## gallium(III) oxide [Pnma], +0.75% axial strain in the [100] direction
r²SCAN+D3(BJ) results
harmonic mean of the directional hole effective masses: 3.107 m_e
elastic strain energy: 0.434 meV/atom
uniaxial tensile stress (negative in compression): 1.892 GPa

## MoVS₂Se₂ [R3m]
PBEsol+DMFT results
largest paramagnetic-state d-shell local moment at long times: 0.533 Bohr magnetons
largest instantaneous d-shell magnetic moment: 1.845 Bohr magnetons
effective mass enhancement: 1.508

## Cu3In2Ge [Amm2]
PET-OMAD-S (machine-learned potential) results
remark: without LO-TO splitting
highest-frequency Γ mode without LO–TO splitting: 180 cm⁻¹

## Al₂In₃N₂As₃ [R3m]
r2SCAN results
a: 3.872 Å
c-axis lattice parameter: 47.70 Å
crystal density: 5.237 g/cm3
⟨dNN⟩: 2.255 Å
shortest center-to-vertex distance in the In coordination polyhedron: 2.157 Å
maximum first-shell bond length around indium: 2.590 Å

## Ti5CoSi2 [P-4m2]
PET-OMat-S (machine-learned potential) results
elastic modulus C44: 38.82 GPa
ν (Hill average): 0.333
longitudinal sound speed in the polycrystalline material: 6.370 km s⁻¹
vt (polycrystal): 3.185 km s⁻¹
elastic Debye temperature θD: 435.5 K

## Cu5WSi4 [P4/mmm]
r2SCAN results
ΔEf: 0.35 eV atom⁻¹

## Au₃B₂ [Imma]
PBEsol results
ΔEf: 0.61 eV atom⁻¹

## Au₂PbSiSe₄ [I222]
r2SCAN results
volume per atom: 27.2 Å3/atom

## NiPd3 [Cmmm], on the lattice of PtPd3
HSE06 results
longitudinal sound speed in the polycrystalline material: 4.409 km s⁻¹
vt (polycrystal): 2.228 km s⁻¹
elastic Debye temperature θD: 302.2 K

## AgNi₃ [Pmm2]
HISS results
remark: doubtful: the cell isn't fully relaxed
DOS near EF (about ±0.2 eV): 0.237 states/eV per atom
spin polarization near the Fermi level: -9.14 %
maximum local spin moment: 1.060 Bohr magnetons

## Lu₂SSe₂ [C2]
PBEsol results
remark: doubtful: it relaxed to a cell whose proportions differ from the given one's by over 8%
ΔEf: -1.86 eV atom⁻¹

## SnFBr [P2₁/m]
LDA results
harmonic mean of the directional hole effective masses: 0.484 m_e

## Co₆Mn₅Si [Immm], (001) plane strained biaxially by +4.5%
MACE-MPA-0 (machine-learned potential) results
elastic strain energy: 47.59 meV/atom
half-trace of the in-plane stress tensor (compression negative): 13.17 GPa

## HgCdMgS₃ [C222₁]
PBEsol results
volume per atom: 24.2 Å3/atom

## Al₇N₂P₅ [I4̄m2]
SG4 results
volume per atom: 16.8 Å3/atom

## Cu₅Ta₃ [P4/mmm]
TASK results
DOS near EF (about ±0.2 eV): 0.749 states/eV per atom

## Ag₅Ge [C2/m]
PET-MAD-S 1.6 (machine-learned potential) results
isotropic shear modulus μ (Hill approximation): 18.21 GPa
Young's modulus (Voigt–Reuss–Hill average): 51.03 GPa
ν (Hill average): 0.401
longitudinal sound speed in the polycrystalline material: 3.373 km s⁻¹
vt (polycrystal): 1.369 km s⁻¹
elastic Debye temperature θD: 178.0 K

## C₇H₁₀Se₅ [P1]
r²SCAN+rVV10 results
remark: doubtful
harmonic mean of the directional hole effective masses: 2.054 m_e

## InGe₃O₆H₃ [R3m]
PBEsol results
ΔEf: -1.02 eV atom⁻¹

## MgBeMn2Te4 [R3m]
MACE-MPA-0 (machine-learned potential) results
remark: not the ground state; without LO-TO splitting
highest-frequency Γ mode without LO–TO splitting: 461 cm⁻¹

## Ni₂AuIO₆ [R3], in the unit cell of AgNi₂IO₆
PBEsol results
DOS near EF (about ±0.2 eV): 0.630 states/eV per atom

## tribromoborane [P6₃/m], pressurized to 8 GPa
LDA results
calculated bandgap energy: 2.47 eV

## PbLa₂CaO₆ [R3̄]
HSE06 results
ΔEf: -2.67 eV atom⁻¹

## Zn₅MgSe₆ [R3]
HSE06 results
calculated direct band gap: 2.612 eV

## FeScC₂ [Amm2]
LDA results
remark: doubtful: differences from other cells or methods may come from unequal k-meshes, smearings or other settings
magnetocrystalline anisotropy energy E_MCA (positive favors an easy axis): -0.004 meV/atom
E_MCA/V (easy axis positive): -0.071 MJ/m³

## beta-molybdenum monoboride, +1.6% axial strain in the [010] direction
PBEsol results
elastic strain energy: 3.151 meV/atom
uniaxial tensile stress (negative in compression): 6.263 GPa

## Sn₄HfSe₁₀ [P3̄m1], (0001) plane strained biaxially by -1%
HSE06@PBE results
calculated bandgap energy: 1.14 eV

## AlTi₅ZrAs₂ [Amm2]
PET-MAD-S 1.6 (machine-learned potential) results
lowest zone-centre optic mode frequency (negative when imaginary): 95.79 cm⁻¹

## Cu5Co6Ga [Cmmm]
MACE-MPA-0 (machine-learned potential) results
isotropic shear modulus μ (Hill approximation): 67.95 GPa
Young's modulus (Voigt–Reuss–Hill average): 178.4 GPa
ν (Hill average): 0.313
longitudinal sound speed in the polycrystalline material: 5.301 km s⁻¹
vt (polycrystal): 2.767 km s⁻¹
elastic Debye temperature θD: 407.7 K

## CdZnNi₆ [P6̄m2]
PBEsol results
magnetic moment per atom: 0.28 μB per atom

## CoSbTe [Pmn2₁]
MACE-MPA-0 (machine-learned potential) results
K0: 97 GPa

## TaZr2TiN2 [Amm2]
SCAN results
DOS near EF (about ±0.2 eV): 0.425 states/eV per atom